According to r2SCAN on r2SCAN+rVV10 geometries, an O atom (bonded to O, and to Ge of the surface; one of 2 alike) of intact adsorbed O2 on bare Ge(100), with buckled dimers (p(2×2)) (coverage 0.78 per nm²) (remark: at best metastable, as a reacted form is lower) has an initial-state Bader charge of O (no core hole) of -0.59 e and a CLS_max − CLS_min for O 1s over like atoms (initial state) of 0.07 eV.
According to HSE06 on r2SCAN geometries, an O atom (bonded to 1 In, 1 Ga and 2 Zn; 3.72 Å from the defect) at an O vacancy holding one H (charge -1; as H on metal; the missing O was bonded to 1 In, 2 Ga and 1 Zn; nearest metals Ga at 1.6 Å, Ga at 1.8 Å, Zn at 2.5 Å, In at 2.8 Å and Ga at 3.3 Å) in amorphous In-Ga-Zn oxide (In:Ga:Zn = 2:3:1) (remark: such values missed their lab check; a learned potential made the glass; metals trap two of the electrons, and in HSE06 such forms are almost never as stable as charge +1) has a C_Q(¹⁷O) of -1.19 MHz.